Calculated properties

## trimanganese silicide in Pm-3m, using the Ni3Si cell parameters
PBE results
remark: doubtful
⟨vF⟩: 2.128 10⁵ m/s

## Pd3Sn intermetallic in P-6m2, +2.4% (0001) biaxial strain, out-of-plane dimension fixed
PBE results
⟨vF⟩: 3.306 10⁵ m/s
E(ε) − E(0): 11.86 meV/atom
half-trace of the in-plane stress tensor (compression negative): 4.164 GPa

## Mo2CoAl in F-43m, on the lattice of Cr2CoAl
PW91 results
⟨vF⟩: 3.103 10⁵ m/s
largest atomic spin magnetic moment: 0.000 μ_B

## Hg2TeS in R-3m
PBEsol results
remark: doubtful
⟨vF⟩: 7.787 10⁵ m/s

## NaAs in P4/mmm
PBEsol results
⟨vF⟩: 11.15 10⁵ m/s

## YNbCoAu intermetallic in Amm2, external pressure of 6 GPa
PBEsol results
⟨vF⟩: 3.394 10⁵ m/s

## hcp Ni in P63/mmc
PW91 results
remark: doubtful
⟨vF⟩: 2.116 10⁵ m/s

## hafnium nitride in P63/mmc, +1% (0001) biaxial strain, out-of-plane dimension fixed
r2SCAN results
remark: doubtful
⟨vF⟩: 5.010 10⁵ m/s